We ran DFT (r2SCAN) on Cu3MgLa2 (P-3m1, #164) (remark: elastically unstable) and found that its density is 6.29 g/cm³.